DFT results

| Formula | Symmetry | Method | Result |
|---|---|---|---|
| monoclinic MoTaN₂ | P2 | r²SCAN | near-Fermi-level density of states (DOS, window half-width ≈ 0.4 eV) 0.380 states/eV per atom; shear modulus (VRH average) 198.7 GPa; Young's modulus (Voigt–Reuss–Hill average) 503.4 GPa; ν_VRH 0.267; polycrystalline longitudinal sound velocity 7.174 km s⁻¹; transverse wave speed cT in a polycrystalline solid 4.047 km s⁻¹ |
| 2H-niobium(IV) selenide | - | optB88-vdW | near-Fermi-level density of states (DOS, window half-width ≈ 0.4 eV) 0.742 states/eV per atom |